Calculated properties

Within LAK on r2SCAN geometries, an In atom (bonded to 6 O; 3.87 Å from the defect) at an O vacancy (charge 0; the missing O was bonded to 1 In and 2 Ga; nearest metals In at 1.7 Å, Ga at 1.8 Å, Ga at 2.6 Å, Ga at 3.1 Å and In at 3.8 Å) in amorphous indium gallium zinc oxide with an atomic ratio of In:Ga:Zn = 3:2:1 (remark: such values missed their lab check, which had only other elements; a learned potential made the glass; the sign means little, as η is near 1) is found to have a nuclear quadrupole interaction constant C_Q(¹¹⁵In) of 162 MHz.
An In atom (bonded to 6 O; 3.82 Å from the defect) at an O vacancy holding one H (charge -1; as H on metal; the missing O was bonded to 4 In; nearest metals In at 1.6 Å, In at 2.0 Å, In at 2.3 Å, In at 2.7 Å and In at 3.8 Å) in amorphous In-Ga-Zn oxide (In:Ga:Zn = 4:1:1) was studied in LAK on r2SCAN geometries (remark: such values missed their lab check, which had only other elements; a learned potential made the glass; it may ionize in a larger cell; metals trap two of the electrons, and in HSE06 such forms are almost never as stable as charge +1; the sign means little, as η is near 1), where its nuclear quadrupole interaction constant C_Q(¹¹⁵In) equals 190 MHz.
An In atom (bonded to 5 O at 2.07 to 2.36 Å) in amorphous oxide of In and Ga in the atomic ratio 3:1 (undefected host, quenched structure no. 5) was studied in LAK on r2SCAN geometries (remark: such values missed their lab check, which had only other elements; a learned potential made the glass), where its nuclear quadrupole interaction constant C_Q(¹¹⁵In) equals 257 MHz.
An In atom (bonded to 5 O; 2.91 Å from the defect) at an O vacancy holding one H (charge +1; as H on metal; the missing O was bonded to 2 In and 2 Ga; nearest metals Ga at 2.1 Å, In at 2.2 Å, Ga at 2.4 Å, In at 2.9 Å and In at 3.4 Å) in amorphous oxide of In and Ga in the atomic ratio 1:1 was studied in HSE06 on r2SCAN geometries (remark: such values missed their lab check, which had only other elements; a learned potential made the glass; the structure isn't a minimum in HSE06; the sign means little, as η is near 1), where its nuclear quadrupole interaction constant C_Q(¹¹⁵In) equals -227 MHz.
Within LAK on r2SCAN geometries, an In atom (bonded to 5 O and 1 H; to 6 O without the defect; 2.12 Å from the defect) at an O vacancy holding one H (charge +1; as H on metal; the missing O was bonded to 4 In; nearest metals In at 2.0 Å, In at 2.2 Å, In at 2.3 Å, In at 2.6 Å and In at 3.6 Å) in amorphous oxide of In and Ga in the atomic ratio 2:1 (remark: such values missed their lab check, which had only other elements; a learned potential made the glass; the sign means little, as η is near 1) is found to have a nuclear quadrupole interaction constant C_Q(¹¹⁵In) of -206 MHz.
An In atom (bonded to 5 O; to 4 O without the defect; 2.80 Å from the defect) at interstitial H (charge -1; as a hydroxyl; nearest metals In at 2.5 Å, In at 2.6 Å, In at 2.8 Å, In at 2.9 Å and In at 3.3 Å) in a-In2O3 was studied in LAK on r2SCAN geometries (remark: such values missed their lab check, which had only other elements; a learned potential made the glass; it may ionize in a larger cell; metals trap two of the electrons, and in HSE06 such forms are almost never as stable as charge +1), where its nuclear quadrupole interaction constant C_Q(¹¹⁵In) equals -185 MHz.
Within LAK on r2SCAN geometries, an In atom (bonded to 6 O at 2.12 to 2.24 Å) in amorphous indium gallium zinc oxide with an atomic ratio of In:Ga:Zn = 1:3:6 (undefected host, quenched structure no. 5) (remark: such values missed their lab check, which had only other elements; a learned potential made the glass) is found to have a nuclear quadrupole interaction constant C_Q(¹¹⁵In) of -96 MHz.
An In atom (with a share of the trapped electrons; neighbours O at 2.08, 2.09 and 2.17 Å; nearest metal In at 3.04 Å; 1.5 Å from the defect) at an O vacancy (charge 0; the missing O was bonded to 2 In and 2 Zn; nearest metals In at 1.5 Å, In at 2.0 Å, Zn at 2.5 Å, Zn at 2.9 Å and Zn at 3.0 Å) in amorphous oxide of In and Zn in the atomic ratio 1:3 was studied in HSE06 on r2SCAN geometries (remark: such values missed their lab check, which had only other elements; a learned potential made the glass; includes a lasting rearrangement of the glass), where its nuclear quadrupole interaction constant C_Q(¹¹⁵In) equals 250 MHz and its η_Q equals 0.27.
Within LAK on r2SCAN geometries, an In atom (bonded to 5 O; 2.89 Å from the defect) at an O vacancy (charge 0; the missing O was bonded to 2 In and 1 Ga; nearest metals Ga at 1.6 Å, In at 1.7 Å, In at 2.7 Å, In at 2.9 Å and Ga at 3.4 Å) in amorphous oxide of In and Ga in the atomic ratio 1:2 (remark: such values missed their lab check, which had only other elements; a learned potential made the glass) is found to have a nuclear quadrupole interaction constant C_Q(¹¹⁵In) of 191 MHz.
Within HSE06 on r2SCAN geometries, an In atom (bonded to 5 O; to 6 O without the defect; 3.41 Å from the defect) at an O vacancy holding one H (charge -1; as H on metal; the missing O was bonded to 1 In and 2 Ga; nearest metals Ga at 1.7 Å, Ga at 2.1 Å, Ga at 2.5 Å, In at 3.2 Å and In at 3.4 Å) in amorphous indium gallium zinc oxide with an atomic ratio of In:Ga:Zn = 1:2:1 (remark: such values missed their lab check, which had only other elements; a learned potential made the glass; metals trap two of the electrons, and in HSE06 such forms are almost never as stable as charge +1; includes a lasting rearrangement of the glass) is found to have a nuclear quadrupole interaction constant C_Q(¹¹⁵In) of 270 MHz.
An In atom (bonded to 5 O; to 6 O without the defect; 3.19 Å from the defect) at interstitial H (charge +1; as a hydroxyl; nearest metals Zn at 2.6 Å, In at 2.7 Å, In at 3.0 Å, In at 3.0 Å and In at 3.0 Å) in amorphous indium gallium zinc oxide with an atomic ratio of In:Ga:Zn = 2:1:1 was studied in LAK on r2SCAN geometries (remark: such values missed their lab check, which had only other elements; a learned potential made the glass; includes a lasting rearrangement of the glass), where its nuclear quadrupole interaction constant C_Q(¹¹⁵In) equals 257 MHz.
Within HSE06 on r2SCAN geometries, an In atom (neighbours O at 2.12, 2.13, 2.13 and 2.16 Å; H at 1.78 Å; nearest metal Zn at 3.03 Å; 1.78 Å from the defect) at an O vacancy holding one H (charge -1; as H on metal; the missing O was bonded to 3 In; nearest metals In at 1.9 Å, In at 2.0 Å, In at 2.7 Å, Zn at 3.0 Å and Zn at 3.1 Å) in amorphous oxide of In and Zn in the atomic ratio 2:1 (remark: such values missed their lab check, which had only other elements; a learned potential made the glass; it may ionize in a larger cell; metals trap two of the electrons, and in HSE06 such forms are almost never as stable as charge +1) is found to have a nuclear quadrupole interaction constant C_Q(¹¹⁵In) of -163 MHz and a η_Q of 0.67.
Within HSE06 on r2SCAN geometries, an In atom (bonded to 5 O; 3.00 Å from the defect) at an O vacancy (charge +2; the missing O was bonded to 1 In, 1 Ga and 1 Zn; nearest metals Zn at 2.3 Å, In at 2.4 Å, Ga at 2.6 Å, In at 3.0 Å and In at 3.2 Å) in amorphous indium gallium zinc oxide with an atomic ratio of In:Ga:Zn = 2:3:1 (remark: such values missed their lab check, which had only other elements; a learned potential made the glass; includes a lasting rearrangement of the glass; the sign means little, as η is near 1) is found to have a nuclear quadrupole interaction constant C_Q(¹¹⁵In) of 123 MHz.
An In atom (bonded to 5 O; 3.28 Å from the defect) at an O vacancy holding two H (charge 0; as two H on metals; the missing O was bonded to 2 In and 2 Zn; nearest metals In at 2.1 Å, Zn at 2.2 Å, Zn at 2.4 Å, In at 2.8 Å and Zn at 3.0 Å) in amorphous In-Zn oxide (In:Zn = 1:2) was studied in HSE06 on r2SCAN geometries (remark: such values missed their lab check, which had only other elements; a learned potential made the glass; includes a lasting rearrangement of the glass), where its nuclear quadrupole interaction constant C_Q(¹¹⁵In) equals 311 MHz.
Within HSE06 on r2SCAN geometries, an In atom (bonded to 6 O; 3.29 Å from the defect) at interstitial H (charge -1; as a hydroxyl; nearest metals In at 2.4 Å, In at 2.7 Å, In at 2.7 Å, In at 3.0 Å and Ga at 3.2 Å) in amorphous indium gallium zinc oxide with an atomic ratio of In:Ga:Zn = 3:1:1 (remark: such values missed their lab check, which had only other elements; a learned potential made the glass; the structure isn't a minimum in HSE06; it may ionize in a larger cell; metals trap two of the electrons, and in HSE06 such forms are almost never as stable as charge +1) is found to have a nuclear quadrupole interaction constant C_Q(¹¹⁵In) of -279 MHz.
Within LAK on r2SCAN geometries, an In atom (bonded to 7 O at 2.10 to 2.56 Å) in amorphous indium gallium zinc oxide with an atomic ratio of In:Ga:Zn = 10:1:1 (undefected host, quenched structure no. 6) (remark: such values missed their lab check, which had only other elements; a learned potential made the glass) is found to have a nuclear quadrupole interaction constant C_Q(¹¹⁵In) of -196 MHz.
An In atom (bonded to 5 O; 3.98 Å from the defect) at an O vacancy holding one H (charge +1; as H on metal; the missing O was bonded to 1 In and 2 Ga; nearest metals Ga at 1.7 Å, Ga at 1.8 Å, In at 2.6 Å, Ga at 3.3 Å and In at 3.7 Å) in amorphous oxide of In and Ga in the atomic ratio 1:5 was studied in LAK on r2SCAN geometries (remark: such values missed their lab check, which had only other elements; a learned potential made the glass), where its nuclear quadrupole interaction constant C_Q(¹¹⁵In) equals 188 MHz.
Within HSE06 on r2SCAN geometries, an In atom (with a share of the trapped electrons; neighbours O at 2.08, 2.16, 2.24 and 2.33 Å; nearest metal In at 2.91 Å; 1.9 Å from the defect) at an O vacancy with one H 2.5 Å away (charge -1; as H on metal; the missing O was bonded to 2 In, 1 Ga and 1 Zn; the metals nearest to the vacant site are In at 1.8 Å, In at 1.9 Å, Ga at 2.3 Å, Zn at 2.5 Å and Zn at 3.7 Å) in amorphous In-Ga-Zn oxide (In:Ga:Zn = 1:3:2) (remark: such values missed their lab check, which had only other elements; a learned potential made the glass; metals trap two of the electrons, and in HSE06 such forms are almost never as stable as charge +1) is found to have a nuclear quadrupole interaction constant C_Q(¹¹⁵In) of -238 MHz and a η_Q of 0.71.
An In atom (bonded to 6 O at 2.04 to 2.44 Å) in amorphous oxide of In and Zn in the atomic ratio 5:1 (undefected host, quenched structure no. 7) was studied in LAK on r2SCAN geometries (remark: such values missed their lab check, which had only other elements; a learned potential made the glass), where its nuclear quadrupole interaction constant C_Q(¹¹⁵In) equals -365 MHz.
An In atom (with a share of the trapped electrons; neighbours O at 2.10, 2.16, 2.18 and 2.20 Å; nearest metal Zn at 3.10 Å; 1.94 Å from the defect) at an O vacancy (charge 0; the missing O was bonded to 3 In and 1 Zn; nearest metals Zn at 1.9 Å, In at 1.9 Å, In at 2.1 Å, In at 2.3 Å and Ga at 3.3 Å) in amorphous indium gallium zinc oxide with an atomic ratio of In:Ga:Zn = 2:1:3 was studied in LAK on r2SCAN geometries (remark: such values missed their lab check, which had only other elements; a learned potential made the glass), where its nuclear quadrupole interaction constant C_Q(¹¹⁵In) equals -131 MHz and its η_Q equals 0.77.
An In atom (bonded to 5 O; to 6 O without the defect; 2.28 Å from the defect) at an O vacancy (charge +2; the missing O was bonded to 2 In and 1 Zn; nearest metals In at 2.3 Å, Zn at 2.6 Å, Zn at 2.8 Å, In at 2.9 Å and Zn at 3.2 Å) in amorphous indium gallium zinc oxide with an atomic ratio of In:Ga:Zn = 2:1:2 was studied in LAK on r2SCAN geometries (remark: such values missed their lab check, which had only other elements; a learned potential made the glass), where its nuclear quadrupole interaction constant C_Q(¹¹⁵In) equals 241 MHz.
An In atom (bonded to 6 O; 3.66 Å from the defect) at interstitial H (charge +1; as a hydroxyl; nearest metals Zn at 2.3 Å, Zn at 2.4 Å, Zn at 2.5 Å, Ga at 2.6 Å and In at 2.9 Å) in amorphous InGaZnO4 (cooled at 3 K/ps) was studied in LAK on r2SCAN geometries (remark: such values missed their lab check, which had only other elements; a learned potential made the glass; includes a lasting rearrangement of the glass), where its nuclear quadrupole interaction constant C_Q(¹¹⁵In) equals 115 MHz.
An In atom (bonded to 5 O; 3.76 Å from the defect) at interstitial H (charge -1; as H on metal; nearest metals Ga at 1.7 Å, Ga at 1.8 Å, Ga at 2.7 Å, Ga at 2.9 Å and Zn at 3.2 Å) in amorphous indium gallium zinc oxide with an atomic ratio of In:Ga:Zn = 1:4:1 was studied in LAK on r2SCAN geometries (remark: such values missed their lab check, which had only other elements; a learned potential made the glass; usually not the lowest form at this charge), where its nuclear quadrupole interaction constant C_Q(¹¹⁵In) equals -287 MHz.
Within LAK on r2SCAN geometries, an In atom (bonded to 5 O at 2.07 to 2.40 Å) in amorphous oxide of In and Zn in the atomic ratio 1:1 (undefected host, quenched structure no. 6) (remark: such values missed their lab check, which had only other elements; a learned potential made the glass) is found to have a nuclear quadrupole interaction constant C_Q(¹¹⁵In) of 322 MHz.